DFT results

formula	space group	case	functional	remark	result	experimental value
rhombohedral Br3 Cl3 Fr2 Ni2	R-3m	-	r2SCAN	-	magnetic moment 0.40 μB/atom	-
Er6In2N	Fm-3m	on the lattice of La6In2N	PBEsol	-	magnetic moment 1.66 μB/atom	-
tetragonal O4 S3 Te1 Zr4	I4mm	-	SevenNet-0+D3(BJ) (machine-learned potential)	-	volume 16.1 Å³/atom	-
β-beryllium oxide	-	-1% axial strain in the [100] direction	GLLB-SC	-	hole mass (harmonic mean over directions) 1.340 m_e	-
Mg3Nb6O11	P-3m1	+0.75% biaxial strain in the (10-10) plane	evGW@r²SCAN	-	calculated band gap 1.36 eV	-
monoclinic Mo1 Pt1 S6 V1	Cm	-	r²SCAN+rVV10	-	density of states within about 0.2 eV of the Fermi level 0.335 states/eV per atom	-
AgAsSe	P21/m	-	MS0	-	calculated band gap 0.00 eV	-
AgInGa5	P4/mmm	-	HISS+SOC	-	density of states within about 0.2 eV of the Fermi level 0.281 states/eV per atom	-
tetragonal Ag1 Co2 Hf2	P4/mbm	-	r2SCAN	-	density of states within about 0.2 eV of the Fermi level 0.749 states/eV per atom; shear modulus (Hill average) 63.62 GPa; Young's modulus (Hill average) 168.0 GPa; elastic constant C11 220.7 GPa; elastic constant C12 122.0 GPa; elastic constant C13 121.6 GPa	-
tetragonal Hf1 Mg1 Sb2 Ti2	I4mm	-	vdW-DF-C09	-	volume 20.8 Å³/atom	-
orthorhombic Co1 Hf4 Ru3	Pmmm	-	optPBE-vdW	-	magnetic moment 0.09 μB/atom	-
cubic Ga1 Hf1 Ni1 Pd1	F-43m	-	r2SCAN	-	lattice constant a 6.218 Å; density 11.42 g/cm³; mean distance to the nearest neighbour 2.692 Å	-
rhombohedral Mo3 V2	R-3m	-	r²SCAN-L	doubtful: it includes the strain energy of another functional's geometry	formation energy -0.13 eV/atom	-
cubic Co4 Fe1 Zr1	F-43m	-2.4% (001) biaxial strain	LDA	-	energy relative to the unstrained cell 14.92 meV/atom; mean in-plane stress, positive in tension -8.636 GPa	-
triclinic C24H10F24N10Ir2	P-1	-	r²SCAN+rVV10	-	volume 11.7 Å³/atom	-
BiSBr	P3m1	-	rev-vdW-DF2	-	calculated band gap 1.58 eV	BiSBr (Pnma): optical gap 1.96 eV (optical absorption)